First-principles data

Mo7 Nb9 (Pm-3m, No. 221) | DFT-r2SCAN | shear modulus G: 70 GPa | E: 189 GPa